Compound, Symmetry, System, Theory, Remark, Result, experimental value
Sc3AlN4, C2/m, +6.75% shear strain between [100] and [010], r2SCANh, -, calculated smallest direct gap 2.442 eV, -
GaAlBAs3, P3m1, -, DFT (LDA), -, transverse speed of sound in a polycrystal 3.303 km/s; elastic Debye temperature 407.1 K, -
ordered AlSb0.75P0.25, P-43m, "ε_[111] = +3%, uniaxial", GLLB-SC, doubtful, electron effective mass 0.23 m_e, -
NbP (niobium monophosphide), I4_1md, "under biaxial strain of +1% in the (001) plane, other dimensions fixed", DFT-PBEsol, -, lowest optical phonon at the zone centre (negative if imaginary) 180.9 cm⁻¹, -
ordered Sn0.5Si0.5O2, Cmmm, +1% equibiaxial strain in (001), PBE0@PBE, -, calculated band gap 4.6 eV, -
Ca3AsCl3, Pm-3m, -, DFT (r2SCAN), -, shear modulus (Hill average) 28.30 GPa; Young's modulus (Hill average) 69.23 GPa; elastic constant C11 98.44 GPa; elastic constant C12 13.31 GPa; elastic constant C44 21.41 GPa, -
cubic barium metatitanate, Pm-3m, -, MACE-MPA-0 (machine-learned potential), -, shear modulus (Hill average) 104.8 GPa; Young's modulus (Hill average) 261.5 GPa; elastic constant C11 285.3 GPa; elastic constant C12 115.9 GPa; elastic constant C44 120.9 GPa, "Young's modulus = 120 GPa (cubic, ceramic, above Tc), C11 = 214 GPa (cubic), C12 = 140 GPa (cubic), C44 = 108 GPa (cubic, single crystal, paraelectric phase); BaTiO3 (tetragonal, P4mm): shear modulus = 67 GPa (polycrystal, 293 K, isotropic average from single-crystal data)"
Pb2ZnS2Se, P3m1, -, PET-MAD-S 1.6 (machine-learned potential), -, formation energy -0.6 eV/atom, -
ScTaSb2Cl2, P2/m, -, DFT (LDA), -, density of states within about 0.2 eV of the Fermi level 0.513 states/eV per atom, -
In6AlBN2P6, Imm2, -, hybrid DFT (HSE06), "doubtful: the step to a band edge, which was taken from another method's bands, may not hold here", calculated band gap 0.0 eV, -
GeS2 (germanium disulphide), -, "2D slab, +1.6% in-plane biaxial strain", DFT-PBEsol, -, ionization potential 5.7 eV, -
MgCoTi2O6, R3, "ε_[1-100] = +3.6%, uniaxial", HSEsol, -, magnetic moment 0.3 μB/atom, -